DFT results

Compound; Case; Method; Remark; Result
reaction Ir(C2H4)2(acac)* → Ir(C2H4)(acac)* + C2H4* on Ir(111) precovered with 15.5 Zn per nm²; 1.61 nm² cell, acac: acetylacetonate; harmonic transition-state theory on optB88-vdW//rev-vdW-DF2; "the same calculation in rev-vdW-DF2 missed its lab check on clean surfaces' barriers; may be too fast, as any rise to the separated fragments isn't counted"; "log10 of the forward rate constant in s⁻¹ at 200 °C 5.9; log10 of the forward rate constant in s⁻¹ at 300 °C 7.4; log10 of the forward rate constant in s⁻¹ at 400 °C 8.5; reactive sticking coefficient at 300 °C (log10) -2.0"
dissociation of adsorbed HCOOH into adsorbed CHOH and O on CO-precovered Mo(110) (10.7 CO per nm²); periodic surface cell of 1.12 square nanometres; harmonic transition-state theory on RPBE//rev-vdW-DF2; the reactant is unbound in this method, so this means little; "log10 of the forward rate constant in s⁻¹ at 200 °C -0.5; log10 of the forward rate constant in s⁻¹ at 300 °C 1.8; log10 of the forward rate constant in s⁻¹ at 400 °C 3.4"
the reaction CH3CH2I* → C2H5* + I* on Ru(0001) precovered with 3.1 Me-amd per nm²; 1.59 nm² cell, Me-amd: N,N'-dimethylacetamidinate; harmonic transition-state theory on RPBE//rev-vdW-DF2; the reactant is unbound in this method, so this means little; "log10 of the forward rate constant in s⁻¹ at 200 °C 8.2; log10 of the forward rate constant in s⁻¹ at 300 °C 9.0; log10 of the forward rate constant in s⁻¹ at 400 °C 9.5"
decomposition of surface-bound CF3C(O)2CC(CF3)O to surface-bound CF3C(O)CC(CF3)O and oxygen adatom on Rh(100); -; harmonic transition-state theory on RPBE//rev-vdW-DF2; -; "log10 of the forward rate constant in s⁻¹ at 200 °C 11.6; log10 of the forward rate constant in s⁻¹ at 300 °C 12.0; log10 of the forward rate constant in s⁻¹ at 400 °C 12.2; log₁₀(k_−1/s⁻¹), reverse step, per site with θ = 1 for each reacting adsorbate, T = 300 °C 3.2"